We ran DFT-r2SCAN on MoZn7 (Fm-3m) and found that its D_calc is 8.04 g/cm³, its energy relative to competing phases is 23 meV atom⁻¹, its energy of cohesion is 2.01 eV/atom and its N(EF) is 0.27 per eV per atom.
We ran HSE06, as a correction to r2SCAN on the (001) surface of Zr3GeO8 (I-42m) and found that its E_vac − EC (HSE06) is 2.94 eV and its E_vac − E_VBM (HSE06) is 8.70 eV.
When the CO2Sc3 (105) surface (Immm) is calculated with DFT-r2SCAN, the electron work function is 2.01 eV.
When CaIn2P2 (P63/mmc) is calculated with r2SCAN+rVV10, the net spin moment is 0.00 μB/atom.
When a Cr-for-Zn substitution in ordered Cd0.2Zn0.8Te0.8Se0.2 (Imm2) is calculated with the study of a defect in HSE06 (with r2SCAN+rVV10's lattice and size correction), the HSE06 donor charge transition level below the conduction band minimum is 1.97 eV, the acceptor transition level of the defect above the valence band maximum (HSE06) is 1.43 eV and the min(ET − EV, EC − ET) for the deepest defect level in HSE06 is 0.61 eV.
When the half-Heusler FeSbV (110) surface is calculated with DFT-r2SCAN, the electron work function is 4.51 eV.
When BiOS (I4/mmm) is calculated with optB86b-vdW, the volume is 18.9 A^3/atom.
We ran DFT-r2SCAN on Al2AuTi (P4/mmm) (face: (1 0 2)) and found that its (102) surface energy (lowest-energy termination) is 1.15 J/m2 and its electron work function ϕ of the (102) facet in its energetically favoured termination is 4.56 eV.
When the N2NbY (10-11) surface (P63/mmc) is calculated with DFT-r2SCAN, the electron work function is 3.09 eV.
When CoNi2Ti (Cmcm) is calculated with DFT-r2SCAN, the formation enthalpy is -0.35 eV/atom.
When the MnO4SnZn (110) surface (P4122) is calculated with r2SCAN+U, the surface energy is 1.16 J/m2.
When Ba2LaCu3O7 (Pmmm) is calculated with r2SCAN+rVV10, the D_calc is 6.72 g/cm³, the energy relative to competing phases is -1 meV atom⁻¹, the energy of cohesion is 5.24 eV/atom and the N(EF) is 0.22 per eV per atom.